Calculated properties

- tetragonal AgCd2AlTe4 (silver cadmium aluminum telluride) (I-42m, #121), temperature: 300, carriers: electrons, doping: 19: AMSET in r²SCAN with spin-orbit coupling electron mobility at 300 K (AMSET) 496 cm² V⁻¹ s⁻¹, AMSET thermopower at n = 10¹⁹ cm⁻³ and T = 300 K -87 μV/K, maximum n-type power factor at 300 K (AMSET) 6.5 μW/(cm K²)